Computed values

[rev-vdW-DF2] bare Ru(0001), ordered monolayer of the alcohol C18H38O (R-OH → RO* + ½ H2, R = octadecyl), 3.97 molecules per nm², 1 per cell (remark: this kind of calculation missed its lab check; such changes were mostly too negative): WF shift vs. uncoated substrate = -1.95 eV
[r2SCAN] monoclinic InGaZnO4 (P2/m), technetium incorporated on the gallium sublattice, ordered cation arrangement, most stable geometry at each charge q (remark: not checked against measurements): relaxation volume at charge +1, Fermi level at the top of the valence band = 7.7 Å^3, relaxation volume ΔV_rel of the +1 charge state, Fermi energy at the conduction band edge = 10.9 Å^3
[HSE06 on r²SCAN geometries] amorphous In-Ga-Zn-O (In:Ga:Zn = 10:1:1), O atom (bonded to 3 In and 1 Ga; 2.65 Å from the defect) at an O vacancy (charge +2; the missing O was bonded to 3 In; nearest metals In at 2.4 Å, In at 2.6 Å, In at 2.9 Å, In at 2.9 Å and Zn at 3.2 Å) (remark: such values missed their lab check; a learned potential made the glass): ¹⁷O quadrupole coupling constant (C_Q) = 3.73 MHz
[BEEF-vdW on rescaled rev-vdW-DF2 geometries] substitutional N at a lattice site 4.0 Å below the ferromagnetic Ni(111) surface, N shifts off the site during geometry optimization (remark: the same calculation in rev-vdW-DF2 missed its lab check on pure metals): N_Ni defect formation energy with chemical potentials from gas-phase NH₃ minus 3/2 H₂ for N and the ferromagnetic elemental solid for Ni = 2.87 eV